When SrCu9Si2 in I41/amd, tetragonal is calculated with r2SCAN meta-GGA, the volumetric mass density is 7.24 g/cm3, the energy above the lowest-energy combination of other phases is 32 meV/atom, the cohesive energy per atom is 3.98 eV/atom and the total DOS at the Fermi energy is 0.39 per eV per atom.
We ran r2SCAN meta-GGA on Y2CuO4 in Cmce, orthorhombic and found that its volumetric mass density is 5.80 g/cm3, its energy above the lowest-energy combination of other phases is 19 meV/atom and its cohesive energy per atom is 6.32 eV/atom.
When Zr32BN40 in Cm (no spin) is calculated with r2SCAN meta-GGA, the volumetric mass density is 6.08 g/cm3, the cohesive energy per atom is 6.99 eV/atom and the total DOS at the Fermi energy is 0.253 per eV per atom.
We ran r2SCAN meta-GGA on Zr3Te in I-4, tetragonal and found that its volumetric mass density is 7.25 g/cm3, its energy above the lowest-energy combination of other phases is -20 meV/atom, its cohesive energy per atom is 5.40 eV/atom and its total DOS at the Fermi energy is 0.70 per eV per atom.
When Ba6Zn2Ga in I4/mmm, tetragonal is calculated with r²SCAN+rVV10, the volumetric mass density is 4.44 g/cm3, the energy above the lowest-energy combination of other phases is 5 meV/atom, the cohesive energy per atom is 2.40 eV/atom and the total DOS at the Fermi energy is 0.81 per eV per atom.
When SrIr2In5 in Immm, orthorhombic is calculated with r2SCAN meta-GGA, the volumetric mass density is 9.27 g/cm3, the energy above the lowest-energy combination of other phases is 23 meV/atom, the cohesive energy per atom is 3.89 eV/atom and the total DOS at the Fermi energy is 0.46 per eV per atom.
We ran GGA-PBEsol on SrPdGa3 in Cmcm, orthorhombic and found that its volumetric mass density is 6.80 g/cm3, its energy above the lowest-energy combination of other phases is -29 meV/atom and its total DOS at the Fermi energy is 0.28 per eV per atom.
When NbIrZn in P-62m is calculated with r2SCAN meta-GGA, the volumetric mass density is 12.74 g/cm3, the energy above the lowest-energy combination of other phases is -6 meV/atom, the cohesive energy per atom is 5.48 eV/atom and the total DOS at the Fermi energy is 0.75 per eV per atom.
When Cd2SeS in P3m1, trigonal is calculated with r²SCAN+rVV10, the volumetric mass density is 5.23 g/cm3, the energy above the lowest-energy combination of other phases is 7 meV/atom and the cohesive energy per atom is 2.86 eV/atom.
When Cd2InBi5 in C2/m is calculated with r²SCAN+rVV10, the volumetric mass density is 9.36 g/cm3, the energy above the lowest-energy combination of other phases is 107 meV/atom, the cohesive energy per atom is 2.16 eV/atom and the total DOS at the Fermi energy is 0.46 per eV per atom.
When Y4InN3 in P63/mmc, hexagonal is calculated with r2SCAN meta-GGA, the volumetric mass density is 5.95 g/cm3, the energy above the lowest-energy combination of other phases is 31 meV/atom, the cohesive energy per atom is 5.75 eV/atom and the total DOS at the Fermi energy is 0.23 per eV per atom.
When Zn2BeO3 in Cmc21 is calculated with r²SCAN+rVV10, the volumetric mass density is 5.33 g/cm3, the energy above the lowest-energy combination of other phases is 17 meV/atom and the cohesive energy per atom is 4.73 eV/atom.
When Al4Sb3As in I-42m, tetragonal is calculated with r²SCAN+rVV10, the volumetric mass density is 4.15 g/cm3, the energy above the lowest-energy combination of other phases is 16 meV/atom and the cohesive energy per atom is 3.62 eV/atom.
When BaIn4 in I4/mmm, tetragonal is calculated with r²SCAN+rVV10, the volumetric mass density is 6.68 g/cm3, the energy above the lowest-energy combination of other phases is -52 meV/atom, the cohesive energy per atom is 3.08 eV/atom and the total DOS at the Fermi energy is 0.19 per eV per atom.
We ran r2SCAN meta-GGA on Ruddlesden-Popper Sr3Fe2O6 in I4/mmm, tetragonal and found that its volumetric mass density is 5.18 g/cm3, its energy above the lowest-energy combination of other phases is -25 meV/atom and its cohesive energy per atom is 5.41 eV/atom.
When Y36Ir12CO12 in P1 (no spin) is calculated with r2SCAN meta-GGA, the volumetric mass density is 7.69 g/cm3, the cohesive energy per atom is 6.17 eV/atom and the total DOS at the Fermi energy is 0.561 per eV per atom.
We ran r²SCAN+rVV10 on GaAlAsP in I212121, orthorhombic and found that its volumetric mass density is 3.93 g/cm3, its energy above the lowest-energy combination of other phases is 20 meV/atom and its cohesive energy per atom is 3.91 eV/atom.
When Ca48TiGe7O64 in Fm-3m, cubic is calculated with r2SCAN meta-GGA, the volumetric mass density is 3.50 g/cm3, the energy above the lowest-energy combination of other phases is 63 meV/atom and the cohesive energy per atom is 5.61 eV/atom.
When RbPrO2 in R-3m is calculated with r2SCAN meta-GGA, the volumetric mass density is 5.56 g/cm3 and the energy above the lowest-energy combination of other phases is -106 meV/atom.
We ran GGA-PBEsol on Zr4TiSiSb2 in I4/mcm, tetragonal and found that its volumetric mass density is 7.24 g/cm3, its energy above the lowest-energy combination of other phases is -28 meV/atom and its total DOS at the Fermi energy is 0.78 per eV per atom.
When TaBe12 in I4/mmm, tetragonal is calculated with r2SCAN meta-GGA, the volumetric mass density is 4.29 g/cm3, the energy above the lowest-energy combination of other phases is -8 meV/atom, the cohesive energy per atom is 4.27 eV/atom and the total DOS at the Fermi energy is 0.19 per eV per atom. As measured, it has a density of 4.182 g/cm³ (X-ray density).
When BaLaCuTe3 in Pnma, orthorhombic (nonmagnetic calculation) is calculated with r2SCAN meta-GGA, the volumetric mass density is 6.19 g/cm3 and the cohesive energy per atom is 4.31 eV/atom.
When CaLa2B10O19 in C2 is calculated with r2SCAN meta-GGA, the volumetric mass density is 3.66 g/cm3, the energy above the lowest-energy combination of other phases is -12 meV/atom and the cohesive energy per atom is 6.86 eV/atom. Measurements on it find a density of 3.665 g/cm³ (single crystal).
We ran r2SCAN meta-GGA on Ba3RuO7 in P4/mbm and found that its volumetric mass density is 6.04 g/cm3, its energy above the lowest-energy combination of other phases is 136 meV/atom and its cohesive energy per atom is 4.95 eV/atom.
We ran r²SCAN+rVV10 on KZn4As2P in P4/mmm, tetragonal and found that its volumetric mass density is 4.85 g/cm3, its energy above the lowest-energy combination of other phases is 12 meV/atom and its cohesive energy per atom is 2.55 eV/atom.
When Li2IrSi3 in P63/mmc, hexagonal is calculated with r2SCAN meta-GGA, the volumetric mass density is 5.70 g/cm3, the energy above the lowest-energy combination of other phases is -27 meV/atom, the cohesive energy per atom is 4.56 eV/atom and the total DOS at the Fermi energy is 0.24 per eV per atom.
When NaBiTe2 in I41/amd, tetragonal is calculated with r2SCAN meta-GGA, the volumetric mass density is 6.23 g/cm3 and the cohesive energy per atom is 2.57 eV/atom.
When Ru7B3 in P63mc, hexagonal is calculated with GGA-PBEsol, the volumetric mass density is 10.99 g/cm3, the energy above the lowest-energy combination of other phases is 71 meV/atom and the total DOS at the Fermi energy is 0.85 per eV per atom. Measurements on it find a density of 10.789 g/cm³ (X-ray).
We ran r2SCAN meta-GGA on rock-salt vanadium carbide and found that its volumetric mass density is 5.87 g/cm3, its energy above the lowest-energy combination of other phases is 73 meV/atom, its cohesive energy per atom is 6.67 eV/atom and its total DOS at the Fermi energy is 0.54 per eV per atom. Experimentally, it has a density of 5.71 g/cm³ (cubic, theoretical (fully dense)) and a cohesive energy of 6.865 eV per atom (NaCl-type).
When CaCo2Si2 in I4/mmm, tetragonal is calculated with r²SCAN+rVV10, the volumetric mass density is 4.85 g/cm3, the energy above the lowest-energy combination of other phases is -45 meV/atom, the cohesive energy per atom is 4.92 eV/atom and the total DOS at the Fermi energy is 0.32 per eV per atom.
When GaZr3Te3 in P21/m is calculated with r2SCAN meta-GGA, the volumetric mass density is 6.51 g/cm3, the energy above the lowest-energy combination of other phases is 71 meV/atom, the cohesive energy per atom is 4.73 eV/atom and the total DOS at the Fermi energy is 0.35 per eV per atom.
We ran r2SCAN meta-GGA on Pr3NiSn2 in Pnma, orthorhombic and found that its volumetric mass density is 6.95 g/cm3, its energy above the lowest-energy combination of other phases is 17 meV/atom and its total DOS at the Fermi energy is 0.43 per eV per atom.